DFT results

According to r2SCAN+rVV10 with HSE06 band edges, the hexagonal Dy(10-11)/cubic KHgF3(110) interface (remark: this method failed a lab check: a barrier's change between two metals on one substrate; 4f levels left out) has a Schottky barrier Φn of -0.0256 eV and a Schottky barrier Φp of 2.19 eV.

At the r2SCAN+rVV10 with HSE06 band edges level, P63/mmc La(0001) on P21/c ZrO2(110) (remark: this method failed a lab check: a barrier's change between two metals on one substrate) shows a Schottky barrier Φn of 0.532 eV and a Schottky barrier Φp of 4.67 eV.

According to r2SCAN+rVV10 with HSE06 band edges, the hexagonal MoC(10-10)/trigonal SrZn2As2(10-11) interface (remark: this method failed a lab check: a barrier's change between two metals on one substrate) has a Schottky barrier Φn of 0.698 eV and a Schottky barrier Φp of 0.389 eV.

At the r2SCAN+rVV10 with HSE06 band edges level, Pm-3m TmTl(111) on P21/c ZrO2(110) (remark: this method failed a lab check: a barrier's change between two metals on one substrate; 4f levels left out) shows a Schottky barrier Φn of 0.611 eV and a Schottky barrier Φp of 4.59 eV.

At the r2SCAN+rVV10 with HSE06 band edges level, a RuAl(110) coating on tetragonal zirconia-structured HfO2(001) shows a Schottky barrier Φn of 1.87 eV.

At the r2SCAN+rVV10 with HSE06 band edges level, the tetragonal V3B2(201)/cubic CdS(110) interface (remark: this method failed a lab check: a barrier's change between two metals on one substrate) shows a Schottky barrier Φn of -0.168 eV and a Schottky barrier Φp of 2.28 eV.

At the r2SCAN+rVV10 with HSE06 band edges level, Mo(110) on Sr-ended SrHfO3(010) (orthorhombic perovskite structure) shows a Schottky barrier Φn of 1.72 eV.

According to r2SCAN+rVV10 with HSE06 band edges, the face-centered cubic Ag(100)/monazite-type LaVO4(011) interface (remark: this method failed a lab check: a barrier's change between two metals on one substrate) has a Schottky barrier Φn of 0.775 eV and a Schottky barrier Φp of 4.34 eV.

At the r2SCAN+rVV10 with HSE06 band edges level, the α-Al(110)/trigonal Li2ZrF6(10-10) interface (remark: this method failed a lab check: a barrier's change between two metals on one substrate) shows a Schottky barrier Φn of 2.21 eV and a Schottky barrier Φp of 6.77 eV.

According to r2SCAN+rVV10 with HSE06 band edges, 1L MoSi2N4 supported on VSe2 (remark: this method failed a lab check: a barrier's change between two contacts, against spectra) has a Schottky barrier Φn of 1.57 eV and a Schottky barrier Φp of 0.810 eV.

At the r2SCAN+rVV10 with HSE06 band edges level, 1L WSe2 supported on Cu(110) (remark: this method failed a lab check: a barrier's change between two contacts, against spectra) shows a Schottky barrier Φn of 0.644 eV and a Schottky barrier Φp of 1.11 eV.

At the r2SCAN+rVV10 with HSE06 band edges level, Fm-3m Au(111) on R-3 CaPtF6(11-20), fit 2 (remark: this method failed a lab check: a barrier's change between two metals on one substrate) shows a Schottky barrier Φn of 0.976 eV and a Schottky barrier Φp of 3.67 eV.